First-principles data

We ran PBEsol on r²SCAN geometries on Cu substituting for Ir at the unstable stacking fault for 1/6[11-2] slip on (111) in Ir (space group Fm-3m) (remark: not checked against measurements) and found that its segregation energy (on the site nearest the fault plane, negative if bound) is -0.195 eV.
We ran rev-vdW-DF2 on one carbon atom incorporated on the titanium sublattice of C54-type TiSi2 at 1.8 Å below the silicon-terminated (111) face (lattice constants ordered a < b < c, carbon displaced from the site upon relaxation) (remark: this method missed its lab check on pure metals; the clean surface is partly reconstructed; reference state: metastable, as a structure with a displaced host atom lies lower) and found that its segregation energy (from the like site 4.7 Å deep, negative if this site is favored) is -1.14 eV.
We ran HSE06 on r²SCAN geometries on Sn substituting for Si at the (110) antiphase boundary in SiC (space group F-43m) (translated along the interface relative to the ideal geometry, total charge 0) (remark: not checked against measurements; the reference site may not be converged) and found that its segregation energy (on the site nearest the fault plane, negative if bound) is -0.029 eV and its segregation energy (on the lowest site near the fault, negative if bound) is -0.208 eV.
When interstitially incorporated hydrogen at the (10-10)-plane IDB* between inversion domains in GaN (space group P6_3mc) (charge state +1) is calculated with HSE06 on r²SCAN geometries (remark: not checked against measurements), the segregation energy (on the lowest site in the fault, negative if bound) is -0.544 eV.
We ran PBEsol on rescaled r²SCAN geometries (VASP) on C on Ga's site at the coherent twin boundary on (111) in GaAs (space group F-43m) (a rotation twin, charge +1) (remark: not checked against measurements; uncertain by about 0.005 eV from the potential step across the fault) and found that its segregation energy (on the site nearest the fault plane, negative if bound, from the side of the polar fault on which the guest's energy is lower) is 0.018 eV and its segregation energy (on the lowest site near the fault, negative if bound, from the side of the polar fault on which the guest's energy is lower) is -0.039 eV.
We ran HSE06 on r²SCAN geometries on Na substituting for Cd at the (111) coherent twin boundary in CdTe (space group F-43m) (rotational twin, defect charge q = -1) (remark: not checked against measurements) and found that its segregation energy (on the site nearest the fault plane, negative if bound, from the side of the polar fault on which the guest's energy is lower) is -0.009 eV.
We ran HSE06 on r²SCAN geometries on Li interstitial at the (111) coherent twin boundary in ZnSe (space group F-43m) (rotational twin, defect charge q = +1) (remark: not checked against measurements) and found that its segregation energy (on the lowest site in the fault, negative if bound, from the side of the polar fault on which the guest's energy is lower) is 0.000 eV and its segregation energy (on the lowest site near the fault, negative if bound, from the side of the polar fault on which the guest's energy is lower) is -0.004 eV.
When Ti replacing one Ni atom in the topmost atomic layer of the Ni-terminated (100) surface of δ-Ni2Si (unit cell with b < a < c) is calculated with rev-vdW-DF2 (remark: this method missed its lab check on pure metals), the segregation energy (from the like site 4.4 Å deep, negative if this site is favored) is -0.06 eV.